First-principles data

According to DFT-HSE06, substitutional Pd on the W site in freestanding 2H-WS$_2$ monolayer (remark: such sites, shapes and spins missed their lab check) has a nearest-neighbor Pd–S distance in charge state -1 of 2.31 Å, a q$_{Bader}$(Pd), charge state -1 of 0.33 e, an overall spin moment when the charge is -2 of 0.0 μ_B, a nearest-neighbor Pd–S distance in charge state -2 of 2.31 Å and a q$_{Bader}$(Pd), charge state -2 of 0.35 e.